{"formula": "a free-standing (001) film of 6 cation layers cut from monoclinic (P21/c) ZrO2", "case": "2×1 cell, bare, doped with 2 In for Zr and 1 O vacancy per 54 Å² cell, dopants in the outermost cation layer", "xc": "one-shot HSE06 on r2SCAN+rVV10 orbitals and geometries", "remark": "not checked against measurements", "In incorporation energy per In (bixbyite In2O3 in, monoclinic ZrO2 out) [eV per In]": 0.129}
{"formula": "elementary step SiH2I2* → SiH2I* + I* on the EtCp-precovered (3.4 per nm²) Si-terminated CoSi2(111) surface", "case": "supercell area of 1.49 nm²", "xc": "harmonic transition-state theory on rev-vdW-DF2", "remark": "this method missed its lab check on clean surfaces' barriers; the layer has a lower arrangement that the search missed; a lower path may have been missed; no saddle, and the path may rise further", "log10 of the rate constant of the forward reaction in s⁻¹ at 200 °C": -8.8, "log10 of the rate constant of the forward reaction in s⁻¹ at 300 °C": -4.8, "log10 of the rate constant of the forward reaction in s⁻¹ at 400 °C": -1.9, "log10 of the probability of reaction per impinging gas molecule at 300 °C, provided the layer does not block it": -18.0}
{"formula": "non-crystalline In-Zn oxide of metal composition In:Zn = 5:1", "case": "O atom (bonded to 2 In and 2 Zn; 3.13 Å from the defect) at an O vacancy holding one H (charge +1; as H on metal; the missing O was bonded to 4 In; nearest metals In at 2.0 Å, In at 2.4 Å, In at 2.4 Å, In at 2.9 Å and In at 3.4 Å)", "xc": "HSE06 on r2SCAN geometries", "remark": "such values missed their lab check; a learned potential made the glass", "C_Q(¹⁷O) [MHz]": -2.28}
{"formula": "one Br atom on free-standing graphene with a single C vacancy whose 3 rim atoms are replaced by N", "case": "transition-state structure for through-plane transport", "xc": "r2SCAN+rVV10", "remark": "bonds of the sheet break open", "separation from the middle plane of the host sheet [Å]": 0.89, "Bader charge on Br [e]": 0.70, "m_Br within the PAW augmentation sphere [Bohr magnetons]": 0.00, "minimum guest-to-sheet bromine–carbon distance r_min [Å]": 1.83, "minimum guest-to-sheet bromine–nitrogen distance r_min [Å]": 1.84, "max. atomic displacement (sheet) [Å]": 1.22}
{"formula": "non-crystalline Ga-Zn oxide of metal composition Ga:Zn = 1:2", "case": "Zn atom (bonded to 4 O; 3.88 Å from the defect) at an O vacancy holding two H (charge 0; as two H on metals; the missing O was bonded to 1 Ga and 3 Zn; nearest metals Ga at 1.7 Å, Zn at 2.2 Å, Zn at 2.4 Å, Zn at 2.5 Å and Zn at 3.3 Å)", "xc": "LAK on r2SCAN geometries", "remark": "such values missed their lab check; a learned potential made the glass; includes a lasting rearrangement of the glass; the sign means little, as η is near 1", "⁶⁷Zn quadrupole coupling C_Q (eQV_zz/h) [MHz]": -17.3}
{"formula": "non-crystalline In–Ga–Zn oxide with [In]:[Ga]:[Zn] = 2:1:2", "case": "In atom (bonded to 5 O; 3.57 Å from the defect) at interstitial H (charge -1; as a hydroxyl; nearest metals In at 2.7 Å, Zn at 2.7 Å, Zn at 2.7 Å, Ga at 2.9 Å and Zn at 3.0 Å)", "xc": "r2SCAN meta-GGA", "remark": "not checked against measurements; a learned potential made the glass; metals trap two of the electrons, and in HSE06 such forms are almost never as stable as charge +1; includes a lasting rearrangement of the glass; without the cell's charged background, about 0.2 eV higher per unit of positive charge; with the core hole its sign may differ", "initial-state In 1s core-level binding energy shift relative to the In average in the defect-free film [eV]": 0.30, "ΔEB(In 1s, initial state) with respect to the same site in the defect-free cell [eV]": 0.00}
{"formula": "wurtzite-structure GaN containing 25 at.% beryllium and 25 at.% germanium relative to total cations", "case": "zero pressure, one Ga24Be12Ge12N48 SQS, single-domain state", "xc": "HSE06 hybrid DFT", "remark": "not checked against measurements", "elastic modulus C11 [GPa]": 372, "elastic modulus C12 [GPa]": 119, "elastic modulus C13 [GPa]": 91, "elastic modulus C33 [GPa]": 409, "elastic modulus C44 [GPa]": 109}
{"formula": "tetragonal niobium trialuminide", "sg": "I4/mmm, no. 139", "case": "D0₂₂ lattice under equibiaxial tension in (110), out-of-plane stress relaxed", "xc": "r2SCAN meta-GGA", "remark": "not checked against measurements; approximate; only a few wavevectors were tested", "ideal strength (true stress, limited by phonon instability) [GPa]": 23.9, "in-plane equibiaxial strain ΔL/L0 at which the lattice first becomes unstable [%]": 13.5}
{"formula": "bare MgO(100)", "case": "C atom (bonded to H, O and 2 C) of intact adsorbed AlMe2(OiPr), coverage 0.71 per nm²", "xc": "PBEsol ΔSCF on r2SCAN+rVV10 geometries", "remark": "not checked against measurements", "C 1s core-level shift with respect to C bound to H, O and 2 C in gas-phase dimethylaluminum isopropoxide [eV]": -0.95}
{"formula": "α-Al2O3", "sg": "R-3c", "case": "F on O's site next to Ge on Al's site, charge +1, spin 1/2, about C1 symmetry, nucleus: F with 3 Al at 1.82 to 2.12 Å, part of the defect, 2.3 Å from the atom with the most spin", "xc": "r2SCAN on HSE06 geometries", "remark": "this charge is never the stable one", "atomic spin population (Voronoi partitioning) [electrons]": 0.093}
{"formula": "BN", "sg": "F-43m", "case": "Mg on B's site next to Si on B's site, charge +1, spin 1/2, about Cs symmetry, nucleus: Mg with 4 N at 1.82 to 1.85 Å, part of the defect, 1.84 Å from the atom with the most spin", "xc": "PBEsol on HSE06 geometries", "²⁵Mg quadrupolar coupling constant CQ [MHz]": 7.75, "atomic spin population (Voronoi partitioning) [electrons]": 0.023}
{"formula": "interstitial hydrogen in amorphous indium gallium tin oxide (In:Ga:Sn = 4:1:1)", "case": "simulation cell of 155 atoms, sample ID 2, Fermi level at the conduction band bottom, energies vs. ½H2", "xc": "HSE06 hybrid DFT", "remark": "a learned potential made the glass; the activation energy is too high, to judge by measurements on In-Ga-Zn oxides", "combined formation (lowest) and long-range migration energy, E_f + Eb, in the +1 charge state [eV]": -0.22}
{"formula": "monoclinic (P21/c) Hf0.25Zr0.75O2 with Ti on 3.12% of the cation sites", "case": "stress-free, one quasi-random Zr24Hf7TiO64 cell", "xc": "r2SCAN meta-GGA", "remark": "not checked against measurements", "smallest pseudocubic lattice constant [Å]": 5.135, "intermediate pseudocubic lattice parameter [Å]": 5.205, "long-axis lattice parameter of the pseudocubic cell [Å]": 5.318}
{"formula": "aqueous cleavage of the Si-O bond of Si(OH)3-OAs(OH)2 (a cluster model of arsenic-doped oxide) by OH⁻ with N(CH3)4⁺", "case": "3 additional explicit water molecules, 1 M preassociated etchant, associative pathway", "xc": "ωB97M-V/SMD//B3LYP-D4", "remark": "this method missed its lab check", "complexation free energy at 25 °C (reactant complex minus separated reactants) [kJ/mol]": -20.7, "relative Gibbs energy of TS1 (Si-O bond forming and H transfer, 25 °C, separated reactants taken as zero) [kJ/mol]": 22.8, "G(adduct intermediate) − G(separated reactants) at 25 °C [kJ/mol]": 2.3, "Gibbs free energy of TS2 (Si–O bond cleavage) relative to the separated reactants at 25 °C [kJ/mol]": 13.1, "product-complex free energy at 25 °C, referenced to the free reactants [kJ/mol]": -21.3}
{"formula": "β-Si3N4(0001) with 6.0 OH and 6.0 NH per nm²", "case": "band of the antisymmetric Si-N stretch of NH bonded to two Si (mixed with the bend of OH bonded to Si; one mode per cell) at the reacting site after the step O-H* + HfCl4 → O-HfCl3* + HCl, 1.5 nm² cell", "xc": "HSE06-D3(BJ)", "remark": "the product may have lower forms", "average interatomic distance in the bonds that stretch [Å]": 1.698}
{"formula": "H-terminated Ge(111) with one H per top-layer Ge atom", "case": "reaction Ge-H* + AlMe3 → Ge-AlMe2* + CH4 (ligand exchange on a hydrogen-ended surface), 1.25 nm² supercell", "xc": "transition-state theory on ωB97M-V//r2SCAN+rVV10", "remark": "not checked against measurements", "log10 of the reaction rate per free site in s⁻¹ from the gas at 1 Torr and 100 °C": -9.8, "log10 of the reaction rate per free site in s⁻¹ from the gas at 1 Torr and 200 °C": -7.8, "log10 of the reaction rate per free site in s⁻¹ from the gas at 1 Torr and 300 °C": -6.4, "log10 of the reaction rate per free site in s⁻¹ from the gas at 1 Torr and 400 °C": -5.4, "log10 of the rate constant in s⁻¹ from the adsorbed state at 100 °C": -3.5, "log10 of the rate constant in s⁻¹ from the adsorbed state at 200 °C": -0.3}
{"formula": "amorphous InGaZnO4 with a surface OH density of 6.9 nm⁻²", "case": "band of the O-H stretch of weakly hydrogen-bonded OH bonded to two Zn (one mode per cell) at the reacting site before the step O-HfCl3* + H2O → O-HfCl2(OH)* + HCl (earlier: HfCl4 binds at O-H and loses Cl as HCl), 1.2 nm² surface cell", "xc": "rev-vdW-DF2", "remark": "not checked against measurements; one small patch, and a learned potential made the glass; other bonds also changed, which the equation doesn't show", "IIR per cell (E ⊥ surface) [km/mol]": 21}
{"formula": "MoCl5 on GaN(0001) where each top Ga atom carries either OH (three in four) or H2O (one in four)", "case": "molecular adsorption, coverage 0.95 nm⁻²", "xc": "RPBE-D3//r2SCAN+rVV10", "remark": "not checked against measurements; the slab has an unscreened polarization field; the surface is metastable, as it has a lower form; at best metastable, as a reacted form is lower in r2SCAN+rVV10; a bond of the surface opens", "energy of adsorption, negative when adsorption is favorable [eV]": -1.28}
{"formula": "OH-terminated 4H-SiC(0001) (one OH per surface Si atom)", "case": "C atom (bonded to 3 H and N; one of 8 alike) of intact adsorbed Zr(NMe2)4, coverage = 1.02/nm2", "xc": "HSE06 ΔSCF on r2SCAN+rVV10 geometries", "remark": "not checked against measurements; an idealized termination; at best metastable, as a reacted form is lower", "C 1s chemical shift relative to C bonded to 3 H and N in gaseous tetrakis(dimethylamido)zirconium, averaged over 8 such atoms [eV]": -0.61}
{"formula": "reaction Al(Me-amd)(CH3)* → Al(Me-amd)* + CH3* on Al-terminated Ni2Al3(10-11)", "case": "Me-amd: N,N'-dimethylacetamidinate", "xc": "RPBE//rev-vdW-DF2", "remark": "the saddle has no imaginary mode on a rigid slab", "activation energy from the adsorbed reactant [eV]": 1.72}
{"formula": "antipolar orthorhombic (Pbca) Hf0.5Zr0.5O2 with N on 1.56% of the anion sites and F on 1.56% of the anion sites", "case": "0 GPa, Hf16Zr16O62NF quasirandom supercell, single configuration", "xc": "DFT-LDA", "remark": "not checked against measurements", "total energy difference with respect to the polar Pca2_1 polymorph [meV per formula unit]": -15.2}
{"formula": "Si–H bond-breaking reaction of the model silicon cluster SiH(SiH3)F-H with water in the aqueous phase", "case": "3 additional explicit water molecules, pure water, associative mechanism", "xc": "ωB97M-V/SMD//B3LYP-D4", "remark": "this method missed its lab check", "electronic energy of the entrance-channel complex relative to the separated-reactant asymptote [kJ/mol]": -26.3, "electronic energy of the first transition state (Si–O bond formation with 2 hydrogen transfers) with respect to the isolated reactants [kJ/mol]": 19.3, "electronic energy of the adduct intermediate relative to the separated reactants [kJ/mol]": 18.9, "ΔEel(TS2, Si–H cleavage + H transfer) vs. separated reactants [kJ/mol]": 40.8, "product complex (PC) electronic energy relative to infinitely separated reactants [kJ/mol]": -84.2}
{"formula": "gas-phase dissociative electron attachment e⁻ + V(O)Et3 → VEt3 + O⁻", "xc": "ωB97M-V//ωB97X-D3(BJ)", "remark": "not checked against measurements", "thermodynamic threshold (T = 0 K) [eV]": 4.74}
{"formula": "hexagonal lanthanum(III) oxide", "case": "H_i-Zr_La associate, charge +2, on the O site with 4 La at 2.37 to 2.45 Å, atom: O with 1 H at 0.99 Å, 5 La at 2.54 to 2.96 Å and 2 O at 2.64 to 2.88 Å, 1.0 Å from the defect", "xc": "r2SCAN ΔSCF", "remark": "such values missed their lab check", "ΔEB(O 1s) relative to the same site in the perfect lattice [eV]": 2.43, "ΔEB(O 1s) relative to the perfect-crystal O site average [eV]": 2.16, "initial-state contribution to the O 1s core-level shift relative to the same site in the perfect crystal [eV]": 1.49, "final-state contribution to the O 1s core-level shift relative to the same site in the perfect crystal [eV]": 0.94}
{"formula": "hydrogen-passivated Si(100)-2×1 surface with one H bonded to each dimer Si atom", "case": "reaction Si-H* + Ti(OMe)4 → Si-Ti(OMe)3* + MeOH (ligand exchange on a hydrogen-ended surface), cell area 1.18 nm²", "xc": "HSE06-D3(BJ)//r2SCAN+rVV10 with a ωB97M-V cluster correction", "remark": "not checked against measurements", "pre-reaction adsorption energy (negative = energetically favorable) [eV]": -0.62, "net energy change from isolated reactants to isolated products [eV]": 0.48, "relative energy of the adsorbed product state before desorption (separated reactants = 0) [eV]": -0.14, "desorption energy of the gas-phase product [eV]": 0.62}
{"formula": "hydroxylated monoclinic HfO2(-111), with 2.3 terminal OH and 2.3 bridging OH per nm²", "case": "band of the bend of OH bonded to Hf (one mode per cell) at the reacting site before the step O-H* + GaEt3 → O-GaEt2* + C2H6, 1.3 nm² cell", "xc": "r2SCAN+rVV10", "remark": "not checked against measurements", "IIR per cell (E ⊥ surface) [km/mol]": 26}
{"formula": "rutile titanium(IV) oxide", "sg": "P4_2/mnm, no. 136", "case": "V_O, charge 0, spin 1, about C1 symmetry, nucleus: Ti with 6 O at 1.98 to 2.05 Å, 7.52 Å from the atom with the most spin", "xc": "HSE06 hybrid DFT", "remark": "hardly checked against measurements for such a metal; the orbital term is left out, and may be large", "⁴⁷Ti anisotropic hyperfine coupling b (A∥ = a + 2b) [MHz]": 6.41}
{"formula": "initially bare Nb(110), after adsorbing 13.0 I per nm²", "case": "0.92 nm² cell", "xc": "r2SCAN+rVV10", "remark": "a rebuilt layer, which a real surface needn't reach; from a provisional projection", "mean Nb–Nb back-bond ICOHP before modification (intact bonds, lifted surface Nb bonded to 5 added I) [eV]": -2.18, "average ICOHP of the intact back bonds to Nb after modification, for a lifted surface Nb atom bonded to 5 added I [eV]": -1.39}
{"formula": "reaction Cu(hfac)(cod)* → Cu(hfac)* + cod* on Al-terminated θ-CuAl2(001) precovered with 3.8 CH3 per nm²", "case": "1.83 nm² cell, cod: 1,5-cyclooctadiene, hfac: hexafluoroacetylacetonate", "xc": "harmonic transition-state theory on RPBE//rev-vdW-DF2", "remark": "the surface itself rearranges; a bond is so stretched that an adsorbate may be little more than its pieces; an adsorbed state may be short-lived; it may split as it lands; the saddle has no imaginary mode on a rigid slab; the search may have missed a lower arrangement of the layer; may be too fast, as any rise to the separated fragments isn't counted; further bonds break past the saddle", "log10 of the rate constant of the forward reaction in s⁻¹ at 200 °C": 4.6, "log10 of the rate constant of the forward reaction in s⁻¹ at 300 °C": 6.1, "log10 of the rate constant of the forward reaction in s⁻¹ at 400 °C": 7.2}
{"formula": "Ga atom occupying an Cu site in amorphous Cu50Ta50", "case": "avg. over sites", "xc": "r2SCAN meta-GGA", "remark": "not checked against measurements; a learned potential made the glass; only 2 sites gave a value; sites were chosen for an easy hop of the host's atom", "binding energy with an adjacent copper vacancy, positive when binding is favorable [eV]": 0.19, "migration barrier into a neighboring Cu vacancy [eV]": 0.71}
{"formula": "non-crystalline In-Zn oxide of metal composition In:Zn = 1:5", "case": "O atom (neighbours Zn at 1.87 Å (which has 4 O), Zn at 1.89 Å (4 O), In at 2.02 Å (6 O); 2.35 Å from the defect) at an O vacancy holding two H (charge 0; as two H on metals; the missing O was bonded to 2 In and 2 Zn; nearest metals Zn at 2.1 Å, Zn at 2.1 Å, In at 2.2 Å, In at 2.8 Å and Zn at 3.2 Å)", "xc": "r2SCAN ΔSCF", "remark": "not checked against measurements; a learned potential made the glass", "O 1s chemical shift in binding energy, referenced to the average of all O sites in the defect-free film [eV]": -0.82}
{"formula": "molybdenum", "sg": "Im-3m, no. 229", "case": "ordered alloy formed by replacing 1 out of every 16 Mo atoms with Sb, Mo15Sb (Pm-3m), neutral cell, [100] uniaxial tension with lateral and shear stresses relaxed", "xc": "DFT (PBEsol)", "remark": "not checked against measurements; earlier instabilities weren't tested", "ideal tensile strength (first maximum of the true stress) [GPa]": 22.6, "engineering strain at the peak of the tensile stress–strain curve [%]": 12.5, "solute-induced relative change in the host's ideal strength in tension [%]": -24.9}